* tetragonal GeO2, Au substitutional on Ge, charge state 0, total spin 1/2, point group close to C2h: r2SCAN on HSE06 geometries integrated spin density summed over all Au sites 0.43 electrons, integrated spin density summed over all Ge sites 0.01 electrons, integrated spin density summed over all O sites 0.56 electrons
* GaN, Au substitutional on Ga, +1 charge state, S = 3/2, near-C3v symmetry: DD-PBE0 on HSE06 geometries integrated spin density summed over all Au sites 0.80 electrons, integrated spin density summed over all Ga sites 0.03 electrons, integrated spin density summed over all N sites 2.16 electrons
* rutile SnO2 (space group P42/mnm), Au substitutional on Sn, charge state 0, total spin 1/2, point group close to C2h: HSE integrated spin density summed over all Au sites 0.42 electrons, integrated spin density summed over all O sites 0.57 electrons, integrated spin density summed over all Sn sites 0.01 electrons